According to DFT-r2SCAN, MgZn3S4 (space group Pm) has a rigidity modulus of 29.9 GPa, a Young's modulus E of 78.9 GPa, a Poisson coefficient of 0.32, a ρ of 3.56 g/cm3, a bulk modulus under hydrostatic loading of 72.6 GPa and a universal anisotropy index (5G_V/G_R + K_V/K_R − 6) of 0.18. At the DFT-r2SCAN level, Zn2AuMg8 (space group Immm, no. 71) shows a rigidity modulus of 27.0 GPa, a Young's modulus E of 69.2 GPa, a Poisson coefficient of 0.28, a ρ of 4.04 g/cm3, a bulk modulus under hydrostatic loading of 52.5 GPa and a universal anisotropy index (5G_V/G_R + K_V/K_R − 6) of 3.4. According to DFT-r2SCAN, AlV4SiC2 (space group P-6m2, no. 187) has a rigidity modulus of 134 GPa, a Young's modulus E of 328 GPa, a Poisson coefficient of 0.22, a ρ of 5.10 g/cm3, a bulk modulus under hydrostatic loading of 198 GPa and a universal anisotropy index (5G_V/G_R + K_V/K_R − 6) of 0.32. At the DFT-r2SCAN level, B2 AgMg (space group Pm-3m, no. 221) shows a rigidity modulus of 32.0 GPa, a Young's modulus E of 83.4 GPa, a Poisson coefficient of 0.30, a ρ of 6.09 g/cm3, a bulk modulus under hydrostatic loading of 70.8 GPa and a universal anisotropy index (5G_V/G_R + K_V/K_R − 6) of 2.5. In the lab, AgMg (Pm-3m) shows a density of 6.111 g/cm³ (beta', single crystal, 77 K) and a bulk modulus of 65.5 GPa (beta', single crystal, 300 K, from single-crystal elastic constants). According to DFT-r2SCAN, SnV2Ta (space group P4/mmm, no. 123) has a rigidity modulus of 80.4 GPa, a Young's modulus E of 199 GPa, a Poisson coefficient of 0.24, a ρ of 9.90 g/cm3, a bulk modulus under hydrostatic loading of 127 GPa and a universal anisotropy index (5G_V/G_R + K_V/K_R − 6) of 0.23. At the r2SCAN+rVV10 level, Cd2HgTe2Se (space group Cmc21, no. 36) shows a rigidity modulus of 13.1 GPa, a Young's modulus E of 35.8 GPa, a Poisson coefficient of 0.37, a ρ of 6.46 g/cm3, a bulk modulus under hydrostatic loading of 45.4 GPa and a universal anisotropy index (5G_V/G_R + K_V/K_R − 6) of 0.30. At the DFT-r2SCAN level, NiS (space group P63/m, no. 176) shows a rigidity modulus of 27.7 GPa, a Young's modulus E of 75.2 GPa, a Poisson coefficient of 0.36, a ρ of 4.14 g/cm3, a bulk modulus under hydrostatic loading of 85.7 GPa and a universal anisotropy index (5G_V/G_R + K_V/K_R − 6) of 0.18. Experimentally, NiS (NiAs type, P63/mmc) has a bulk modulus of 156 GPa (diamond-anvil powder XRD). Experimentally, NiS (millerite, R3m) has a density of 5.3 g/cm³. At the DFT-r2SCAN level, Ga2Sc6C (space group Fm-3m, no. 225) shows a rigidity modulus of 57.2 GPa, a Young's modulus E of 139 GPa, a Poisson coefficient of 0.21, a ρ of 4.01 g/cm3, a bulk modulus under hydrostatic loading of 79.9 GPa and a universal anisotropy index (5G_V/G_R + K_V/K_R − 6) of 0.27. At the r2SCAN+rVV10 level, TaTi3S8 (space group R-3m, no. 166) shows a rigidity modulus of 23.4 GPa, a Young's modulus E of 59.3 GPa, a Poisson coefficient of 0.27, a ρ of 4.05 g/cm3, a bulk modulus under hydrostatic loading of 33.5 GPa and a universal anisotropy index (5G_V/G_R + K_V/K_R − 6) of 11. At the DFT-r2SCAN level, Al5ZnTi4 (space group P4/m, no. 83) shows a rigidity modulus of 84.9 GPa, a Young's modulus E of 206 GPa, a Poisson coefficient of 0.21, a ρ of 4.13 g/cm3, a bulk modulus under hydrostatic loading of 118 GPa and a universal anisotropy index (5G_V/G_R + K_V/K_R − 6) of 0.48. According to DFT-r2SCAN, Ti3MgN4 (space group Cmmm, no. 65) has a rigidity modulus of 200 GPa, a Young's modulus E of 478 GPa, a Poisson coefficient of 0.19, a ρ of 4.87 g/cm3, a bulk modulus under hydrostatic loading of 261 GPa and a universal anisotropy index (5G_V/G_R + K_V/K_R − 6) of 0.00. At the DFT-r2SCAN level, Al3CuNd (space group I4mm, no. 107) shows a rigidity modulus of 58.7 GPa, a Young's modulus E of 145 GPa, a Poisson coefficient of 0.23, a ρ of 5.08 g/cm3, a bulk modulus under hydrostatic loading of 90.7 GPa and a universal anisotropy index (5G_V/G_R + K_V/K_R − 6) of 0.35.